First-principles data

CdHg3STe3 (No. 38), In substituting for Cd (InCd), site fraction 1/4 | r2SCAN | ΔE_sub 0.56 eV
Zr2Cu2Zn (No. 127), Hg substituting for Zn (HgZn), site fraction 1/6 | PBEsol | ΔE_sub -0.34 eV
TiNbCN (No. 109), Ta substituting for Nb (TaNb), site fraction 1/8 | PET-OMat-S (machine-learned potential) | ΔE_sub -0.33 eV
ordered Cd0.2Zn0.8O (No. 119), Cu substituting for Cd (CuCd), site fraction 1/5 | r2SCAN+rVV10 (remark: doubtful: the run may have ended in a false, metastable or unconverged electronic or spin state) | ΔE_sub 1.60 eV